formula & system & method & remark & E$_{seg}$ vs. substitutional solute in bulk Ru (E$_{seg}$ < 0: segregation favored) [eV] \\
\hline
Si segregated at the Σ7 (21$\bar{3}$0)[0001] symmetric tilt grain boundary in hcp Ru & on a Ru site at a distance of 2.0 Å from the grain boundary plane, 1 solute atom per 0.61 nm² of boundary & r2SCAN & this method missed its lab check & -0.50 \\